DFT results

Within DFT (r2SCAN), an O atom (bonded to 4 Zn; 2.71 Å from the defect) at an O vacancy holding one H (charge +1; as H on metal; the missing O was bonded to 1 Ga and 3 Zn; nearest metals Zn at 1.8 Å, Zn at 1.8 Å, Zn at 2.7 Å, Zn at 2.9 Å and Ga at 2.9 Å) in amorphous In-Ga-Zn oxide (In:Ga:Zn = 1:3:6) (remark: such values missed their lab check; a learned potential made the glass; includes a lasting rearrangement of the glass; the sign means little, as η is near 1) is found to have a nuclear quadrupole coupling constant C_Q of ¹⁷O of 2.60 MHz and an EFG asymmetry parameter η of 0.91.

A surface N atom (bonded to 3 H and Al; donating an H bond to Br, donating an H bond to N; 0.1 Å above the adsorbate-free surface's top heavy atom) beside reacted HBr (split into Br (with no bond to the surface) and H (on N)) on AlN(10-10), with one NH2 on each top Al and one H on each top N (coverage 1.08 per nm²) was studied in r²SCAN ΔSCF on r²SCAN+rVV10 geometries (remark: its lab check passed, but had no case like this; other products may be lower), where its E_B(N 1s) (adsorbate-free surface E_vac = 0, calibrated to one experimental line) equals 403.97 eV, its N 1s relative binding energy (substrate line set to zero) equals 3.11 eV, its N 1s BE shift from the substrate line (initial-state part only) equals 1.81 eV and its relaxation contribution to the N 1s chemical shift with respect to the substrate peak equals 1.30 eV.

HfO₂:Ag (Pca2₁, 6.25% cation-site substitution, 4.69% of O sites vacant for charge balance) (at zero stress, single quasirandom Hf₃₀Ag₂O₆₁ supercell without domain walls, tensor axes: 1 long axis, 3 along P (P = 0 in fluorite)) was studied in DFT (LDA) (remark: not checked against measurements; uncertain, as one strain is very soft), where its piezoelectric strain coefficient d33 equals -3.9 pm/V, its piezoelectric strain coefficient d31 equals 24.1 pm/V, its piezoelectric strain coefficient d32 equals -10.0 pm/V, its piezoelectric strain coefficient d15 equals 38.3 pm/V and its piezoelectric strain coefficient d24 equals 46.6 pm/V.

Within r²SCAN+rVV10, the reaction O-Ta(OEt)4* + H2O → O-Ta(OH)(OEt)3* + EtOH (co-reactant's ligand exchange; following O-H* + Ta(OEt)5 → O-Ta(OEt)4* + EtOH; the grafted Ta is bonded to one O and one OH of the surface) on α-cristobalite SiO₂(101) surface with 4.9 single silanol groups/nm² (slab area 1.63 nm² per cell) is found to have a highest occupied level of the slab relative to the vacuum level after the reaction and removal of any gaseous product of -6.72 eV, a lowest unoccupied orbital energy of the slab on the vacuum scale after the step, once any gaseous product has left of -1.52 eV and a change in outward dipole moment per cell from the pre-reaction to the post-reaction surface (any gaseous product removed) of -0.20 e Å.